Calculated properties

zinc-blende CdTe (F-43m), vacancy of Cd next to interstitial H, charge +1, atom: Te with 3 Cd at 2.77 to 2.80 Å, 2.6 Å from the defect by PBEsol ΔSCF on r2SCAN geometries (remark: such values missed their lab check, which had only other elements) → Te 3d XPS chemical shift relative to the defect-free host -0.20 eV